Simulation summary

Calculations on Ga_Au (next to 12 Au) in Au₇Rh (Fm3̄m, no. 225) (substituted fraction x = 1/28) with PBEsol yield an electronic DOS in a window of about ±0.4 eV centered on the Fermi energy of 0.555 states/eV per atom.
With HISS, we obtain for a neutral Nb interstitial in NbNiSn (F-43m) (24-atom cell) an electronic DOS in a window of about ±0.4 eV centered on the Fermi energy of 0.535 states/eV per atom.